Calculated properties

* cubic AlBa₃O [Pm3̄m]: GGA-PBEsol bulk modulus 37 GPa
* cotunnite-type CaH₂ [Pnma]: GGA-PBEsol bulk modulus 50 GPa
* trigonal Be₅HgS₃Se₃ [P3m1]: PET-OMat-S+D3(BJ) (machine-learned potential) bulk modulus 79 GPa
* orthorhombic MnPt₂ [Immm]: MACE-MPA-0 (machine-learned potential) (remark: not the ground state) bulk modulus 189 GPa